Simulation summary

Task: estimate the LDA result for tetragonal ordered ScTa0.5Nb0.5RuFe (space group P4mm) (superlattice, 1/1 stacking) (remark: doubtful: it includes the strain energy of another functional's geometry).
Answer: formation energy -0.4 eV atom⁻¹